gas-phase reaction W(C6H6)2 → W(C6H6) + C6H6 / PBE0-D3(BJ) / W-C bond length to the leaving ligand in the reactant 2.266 Å / overall Wiberg-Mayer bond order between the leaving ligand and the rest of the complex 2.13 / sum of Bader atomic charges over the leaving ligand in the reactant -0.55 e / vertical electronic dissociation energy (unrelaxed fragments) 428 kJ mol⁻¹
amorphous In-Ga-Zn oxide (In:Ga:Zn = 2:2:1), O atom (bonded to 2 In and 1 Ga; 3.13 Å from the defect) at interstitial H (charge -1; as a hydroxyl; nearest metals Zn at 2.4 Å, Zn at 2.5 Å, In at 2.8 Å, In at 2.9 Å and In at 2.9 Å) / LAK on r2SCAN geometries (remark: such values missed their lab check; a learned potential made the glass; metals trap two of the electrons, and in HSE06 such forms are almost never as stable as charge +1; includes a lasting rearrangement of the glass) / ¹⁷O quadrupole coupling constant (C_Q) 3.69 MHz
amorphous InGaZnO4 with 6.9 OH per nm², surface O atom (bonded to Zn and Ga, and to Si of the adsorbate; 0.5 Å below the adsorbate-free surface's top heavy atom) beside reacted Si2Cl6 (split into Cl5Si2 (on O) and Cl (on Ga)), coverage 0.86 per nm² / r2SCAN on r2SCAN+rVV10 geometries (remark: one small patch, and a learned potential made the glass; the surface is metastable, as it has a lower form; other products may be lower) / ground-state Bader charge of O -1.48 e / Bader charge on core-ionised O, counting the hole's positive charge -0.89 e
monoclinic HfO2, O self-interstitial, charge 0, on the O site with 3 Hf at 2.04 to 2.14 Å, atom: O with 1 O at 1.49 Å and 3 Hf at 2.18 to 2.46 Å, part of the defect / r2SCAN / ground-state Bader charge of O -0.71 e
Si (Fd-3m), in shear on (111) along [-1-12], other stresses relaxed / RPBE / shear stress based on instantaneous area at a shear strain γ of 21% 11.4 GPa / shear stress based on instantaneous area at a shear strain γ of 22.8% 11.8 GPa
Sb-doped 3C-SiC (F-43m, 7.6×10²⁰ cm⁻³, 1.56% of C sites substituted), periodic array of neutral dopants, at the undoped r2SCAN lattice, no spin-orbit coupling / r2SCAN (remark: not checked against measurements) / CBM shift upon doping, with host-core alignment -0.072 eV / remaining spectral weight at the bottom of the conduction band 98 % / Sb character of the CBM 2.5 %
wurtzite-structure AlN containing 16.7 at.% calcium and 16.7 at.% silicon relative to total cations, (0001) film at +3% biaxial strain, one quasi-random Al32Ca8Si8N48 cell / r2SCAN+rVV10 / (Z*11 + Z*22)/2 of N, mean, with axis 3 along c -2.62 e / mean Z*33 of N (3 ∥ c) -2.72 e
gas-phase reaction SiCl3(CH2CH2CH3) + Si(OH)2(OSiH3)2 → Si(OH)(OSiH3)2(OSiCl2(CH2CH2CH3)) + HCl, second reactant: a molecular model of a geminal silanol; surface modeled: silica / PBE0-D3(BJ)//ωB97X-D3(BJ) (remark: not checked against measurements; part of the path wasn't followed, so the barrier may be higher) / ΔH‡ (298 K, singlet path, vs. separated reactants) 45.4 kJ mol⁻¹
amorphous HfO2 film with TaN(001) top and bottom electrodes and 4.8 × 10¹⁴ cm⁻² of extra oxygen, N atom (bonded to 6 Ta at 2.15 to 2.28 Å; 4.4 Å into the electrode from the electrode's outer plane) in a stack / r2SCAN (remark: one small model of the interface; the stack has a lower, rebuilt form) / ground-state Bader charge of N -1.84 e
amorphous Ta2O5 film surface with an areal OH density of 4.7/nm², pyridine adsorbed, 1.27 nm² cell, gas at 10 Pa / transition-state theory on rev-vdW-DF2//r2SCAN+rVV10 (remark: not checked against measurements; one patch of a glass that a learned potential made; the slab has a lower form) / common logarithm of the fraction of sites occupied by the intact molecule at equilibrium at 250 °C, disregarding reactions -1.3
(0001) surface of β-Si3N4 with NH2 and NH coverages of 6.0 and 6.0 nm⁻², N atom (in C2H11AlHfN3; bonded to 2 H and Hf; accepting an H bond from N) of the adsorbed product of the step Hf-N-H* + AlMe3 → Hf-N-AlMe2* + CH4 (earlier: HfCl4 binds at N-H and loses Cl as HCl, then NH3 replaces the grafted group's Cl with NH2, releasing HCl (three times)), coverage 0.67 per nm² / PBEsol ΔSCF on r2SCAN+rVV10 geometries (remark: not checked against measurements; the product may have lower forms) / nitrogen 1s core-electron binding energy shift (ΔCEBE) from N bonded to 3 H in gaseous NH3 -4.72 eV
bare Ir(111), Cl atom (bonded to Al, and to Ir of the surface) of intact adsorbed AlMe2Cl, coverage 0.98 per nm² / r2SCAN ΔSCF on r2SCAN+rVV10 geometries (remark: its lab check passed, but had no case like this; partly dissociated, with a bond stretched by over 18%) / Cl 2p3/2 core-level binding energy relative to EF (calibrated against one experimental peak) 198.47 eV
amorphous indium zinc oxide with an atomic In:Zn ratio of 2:1, Zn atom (bonded to 3 O; to 4 O without the defect; 2.56 Å from the defect) at an O vacancy holding one H (charge +1; as H on metal; the missing O was bonded to 2 In and 2 Zn; nearest metals In at 2.1 Å, Zn at 2.2 Å, Zn at 2.6 Å, In at 2.6 Å and Zn at 3.3 Å) / r2SCAN (remark: such values missed their lab check; a learned potential made the glass) / zinc-67 quadrupolar coupling C_Q 53.7 MHz / quadrupolar asymmetry parameter ηQ 0.30
wurtzite-structure ZnO with 8.33% of its cation sites occupied by Ca, (0001) film at -1% biaxial strain, one quasi-random Zn44Ca4O48 cell / HSE06 on r2SCAN+rVV10 geometries (remark: this method missed its lab check) / calculated band-gap energy (counting any defect levels) 2.8 eV
S in place of one Co atom 0.1 Å below the Co/Si-terminated CoSi(100) surface, S relaxes off the site / r2SCAN+rVV10 on rescaled rev-vdW-DF2 geometries (remark: the same calculation in rev-vdW-DF2 missed its lab check on pure metals; the slab may have a lower magnetic state; the clean slab may be magnetic; metastable, as the impurity lies lower away from the site) / S-for-Co replacement energy (reservoirs: gaseous H2S minus H2, ferromagnetic bulk Co) -0.39 eV
Ru(0001) (clean surface), Hf atom (in C11H13Hf; bonded to H and 11 C, and to 2 Ru of the surface) of reacted HfCp2Me2 (split into C11H13Hf (on Ru) and CH3 (on Ru)), coverage 0.99 per nm² / PBEsol ΔSCF on r2SCAN+rVV10 geometries (remark: not checked against measurements; other products may be lower; less sure for a transition metal in a compound) / core-level Hf 4f7/2 binding-energy shift (relative to Hf bonded to 12 C in gaseous HfCp2Me2, after adding the adsorbate-free surface's work function) -0.20 eV
AlN(0001) with 8.0 × 10¹⁴ HF/cm² adsorbed on an initial termination of 75% Al–NH2 and 25% Al–NH3, 1.00 nm² cell / r2SCAN+rVV10 (remark: the polar slab has an unscreened field) / avg. Bader partial charge, added F on 1 Al -0.89 e / mean length of the F-Al bonds formed by added F with Al coordination number 1 1.690 Å
bare Cu(111) slab, reaction Ru(tmm)(CO)3 → Ru(tmm)(CO)2* + CO* (Ru(tmm)(CO)3 = tricarbonyl(trimethylenemethane)ruthenium) at a full inhibitor layer of diethyl sulfide (bound by Et2S → C4H9S* + ½ H2; 2.7 per nm²), less one molecule per cell,, 1.48 nm² cell / rev-vdW-DF2//r2SCAN+rVV10 (remark: not checked against measurements; the inhibitors move aside, over an unknown barrier) / TS energy relative to separated reactants 0.18 eV / activation energy from the adsorbed state 0.40 eV / change in transition-state energy on inhibition, inhibited minus uninhibited, most favourable site on each surface 0.24 eV / ΔEr for forming the adsorbed products from the non-interacting reactants -0.52 eV
amorphous SiO2 film surface with an areal OH density of 4.1/nm², reaction O-H* + Ru(tmm)(CO)3 → O-Ru(CO)3(tmm·H)* (Ru(tmm)(CO)3 = tricarbonyl(trimethylenemethane)ruthenium) at a full inhibitor layer of trimethoxy(propyl)silane (bound by Si(nPr)(OMe)3 + H* → SiC5H13O2* + CH4O; 2.8 per nm²), 1.45 nm² cell / HSE06-D3(BJ)//r2SCAN+rVV10 (remark: not checked against measurements; from a constrained structure, not a true saddle; one patch of a glass that a learned potential made; the slab has a lower form; the true top may be higher) / TS energy relative to separated reactants 1.94 eV / activation energy from the adsorbed state 2.39 eV / change in transition-state energy on inhibition, inhibited minus uninhibited, most favourable site on each surface 1.82 eV
N2* dissociation to 2 N* on Rh(111) / RPBE//rev-vdW-DF2 (remark: not checked against measurements) / ΔE_rxn (species adsorbed separately) 0.13 eV
isolated neutral Zr–Bi diatomic system, lowest electronic state found / scalar-relativistic r2SCAN / E(next) − E(lowest) for the electron configurations found at R = 1.1 Å 0.69 eV / E(next) − E(lowest) for the electron configurations found at R = 1.2 Å 0.05 eV / E(next) − E(lowest) for the electron configurations found at R = 1.3 Å 0.31 eV / E(next) − E(lowest) for the electron configurations found at R = 1.6 Å 0.23 eV / E(next) − E(lowest) for the electron configurations found at R = 1.8 Å 0.18 eV / E(next) − E(lowest) for the electron configurations found at R = 2 Å 0.07 eV
amorphous indium gallium zinc oxide with an atomic ratio of In:Ga:Zn = 5:1:3, Zn atom (bonded to 4 O at 1.92 to 2.13 Å), defect-free, quenched sample 2 / r2SCAN (remark: such values missed their lab check; a learned potential made the glass) / zinc-67 quadrupolar coupling C_Q 21.9 MHz / quadrupolar asymmetry parameter ηQ 0.43
4H-SiC (No. 186), Au at the C position, 4H polytype, hexagonal (h) C site, charge +1 / HSE06 (remark: from a small supercell, whose images affect the defect strongly) / on-site force constant of Au along the softest direction 15.9 eV/Å² / intermediate principal value of the onsite force-constant tensor Φii of the gold atom 15.9 eV/Å² / on-site spring constant k_max of gold in the direction of greatest stiffness 29.7 eV/Å²
the gas-phase reaction IrCl3 + H2 → IrHCl2 + HCl / transition-state theory on CCSD(T)//ωB97M-V (remark: not checked against measurements; the program warned about an electronic state; oxidative addition wasn't searched) / log10 k_eff (s⁻¹) per molecule at 100 Pa co-reactant pressure and 200 °C 2.6 / log10 k_eff (s⁻¹) per molecule at 100 Pa co-reactant pressure and 300 °C 3.0 / log10 k_eff (s⁻¹) per molecule at 100 Pa co-reactant pressure and 400 °C 3.3